First-principles data

With DFT (r2SCAN), we obtain for Cd3Zn2TeSe4 [Imm2] a ΔEf of -0.73 eV atom⁻¹.
With DFT (r2SCAN), we obtain for AgGe₃Te₄ [Pm] a ΔEf of -0.03 eV atom⁻¹.
Calculations on Rb2Ti2O5 [C2/m] with hybrid DFT (HSE06) yield a ΔEf of -2.77 eV atom⁻¹.
With PBE0, we obtain for Zr₈Ge₇OsO₃₂ [C2] a ΔEf of -2.59 eV atom⁻¹.
In experiments on VBr3 (R-3), the formation enthalpy is -446 kJ/mol (298.15 K). With optB88-vdW, we obtain for VBr₃ [R3̄] a ΔEf of -0.93 eV atom⁻¹.
With r²SCAN+rVV10, we obtain for AgZnGaTe3 [C2221] a ΔEf of -0.37 eV atom⁻¹.
With DFT (r2SCAN), we obtain for RbScW2O8 [P-3m1] a ΔEf of -2.70 eV atom⁻¹.
Calculations on Sc₃AsS₂ [Immm] with DFT (r2SCAN) yield a ΔEf of -1.95 eV atom⁻¹.
With r²SCAN+rVV10, we obtain for matlockite-type SrClF a ΔEf of -3.68 eV atom⁻¹.
Calculations on BiInSeS2 [Pnma] with DFT (r2SCAN) yield a ΔEf of -0.59 eV atom⁻¹.
Calculations on Ag₆MgLi₃ [P4mm] with DFT (r2SCAN) yield a ΔEf of -0.13 eV atom⁻¹.
Calculations on A15 Mo with r²SCAN+rVV10 yield a ΔEf of 0.11 eV atom⁻¹.
Calculations on SnCd₃Cu₆Ge₂S₁₂ [I4̄2m] with DFT (r2SCAN) yield a ΔEf of -0.53 eV atom⁻¹.
With DFT (r2SCAN), we obtain for TiAl3-type TlPd₃ [I4/mmm] a ΔEf of -0.24 eV atom⁻¹.
With r²SCAN+rVV10, we obtain for Zn₄MgSe₅ [I4̄] a ΔEf of -0.94 eV atom⁻¹.
With r²SCAN+rVV10, we obtain for SnS₂C₂N₂ [P1̄] a ΔEf of 0.12 eV atom⁻¹.